DFT results

At the r2SCAN meta-GGA level, Ga4AlBN6 (R3) (under uniaxial strain of -1% in the [0001] direction) shows a lowest optical phonon at the zone centre (negative if imaginary) of 166.4 cm⁻¹, a mean electronic relative permittivity of 5.143, a long-wavelength refractive index (mean over directions) of 2.268 and a birefringence (extraordinary less ordinary index) of 0.047.

At the DFT (PBEsol) level, monoclinic nickel diphosphide shows a lowest optical phonon at the zone centre (negative if imaginary) of 98.01 cm⁻¹, a mean lattice thermal conductivity at 300 K of 27.64 W/(m K) and a mean lattice thermal conductivity at 300 K with a single isotope of each element of 28.37 W/(m K).

At the r2SCAN meta-GGA level, TaNbPt2 (C2/m) (+2.4% biaxial strain in the (001) plane, other dimensions held) shows a lowest optical phonon at the zone centre (negative if imaginary) of 49.48 cm⁻¹.

At the Stillinger-Weber (force field) level, CdHg4Se5 (I-4) shows a lowest optical phonon at the zone centre (negative if imaginary) of 62.88 cm⁻¹.

At the PET-OMat-S+D3(BJ) (machine-learned potential) level, 3R-molybdenum disulfide (applied [1-100]–[0001] shear of +3.6%) shows a lowest optical phonon at the zone centre (negative if imaginary) of 282.7 cm⁻¹.

At the DFT-LDA level, Ni2Sn (Fd-3m) shows a lowest optical phonon at the zone centre (negative if imaginary) of -86.01 cm⁻¹.

According to r2SCAN+D3(BJ), VBrCl (P3m1) (remark: not the ground state) has a lowest optical phonon at the zone centre (negative if imaginary) of 156.5 cm⁻¹.

According to DFT (PBEsol), Mg2Rh3In (Cmmm) (under uniaxial strain of -2.25% in the [100] direction) has a lowest optical phonon at the zone centre (negative if imaginary) of 87.18 cm⁻¹.

At the DFT (PBEsol) level, ScGaZnO4 (R3m) (+0.75% (0001) biaxial strain) shows a lowest optical phonon at the zone centre (negative if imaginary) of 101.9 cm⁻¹, a mean electronic relative permittivity of 4.471, a long-wavelength refractive index (mean over directions) of 2.115 and a birefringence (extraordinary less ordinary index) of -0.025.

At the HISS level, CsNa2ScCl6 (R3) shows a lowest optical phonon at the zone centre (negative if imaginary) of 31.68 cm⁻¹.

At the r2SCAN meta-GGA level, CdSe (Fm-3m) (-2.4% biaxial strain in the (110) plane) shows a lowest optical phonon at the zone centre (negative if imaginary) of 86.80 cm⁻¹.

According to DFT (PBEsol), Sc3ZnC (Pm-3m) has a lowest optical phonon at the zone centre (negative if imaginary) of 114.3 cm⁻¹.